DFT results

| compound | symmetry | functional | theoretical widest DOS gap near the Fermi level E_F [eV] | theoretical occupied-unoccupied gap [eV] |
|---|---|---|---|---|
| bismuth oxysulfide (Bi2O2S) | Fmmm | HSE06 | 1.516 | 1.516 |